Computed values

MACE-MPA-0 (machine-learned potential) gives TaHfSi2 (Pmmm) (remark: without LO-TO splitting) a top zone-centre optical mode of 363 1/cm.